First-principles data

According to r²SCAN0, Te₂O₅ (P2₁, monoclinic) has a net magnetization of 0.00 μ_B/atom.
At the r²SCAN level, Zr2Cu7 (C2/m) shows a shear modulus of elasticity of 52 GPa and an E-modulus of 141 GPa.
According to r²SCAN, the (001) face of SrLi₂SiSe₄ (I4̄2m, tetragonal) has a surface formation energy of 0.51 J m⁻².
At the r²SCAN level, IrMn₃La₂Si₄ (P4̄m2, tetragonal) shows a ρ of 6.82 g/cm³, a signed distance to the hull of all other phases (positive above) of 8 meV per atom, a cohesive energy (E_coh) of 5.09 eV atom⁻¹ and a total density of states (TDOS) at EF of 0.41 per eV per atom.
According to r²SCAN, the (201) face of Ta₃O₈ (Pmma, orthorhombic) has a workfunction of 7.37 eV.
At the r²SCAN level, ZnSeO₄ (F4̄3m, cubic) shows a net magnetization of 0.00 μ_B/atom.
According to HSE06, PbCrO₄B (Pnma, orthorhombic) has a calculated bandgap energy of 3.57 eV.
According to PBEsol, Ni₅ThP₂ (Immm, orthorhombic) has a bulk elastic modulus of 192 GPa.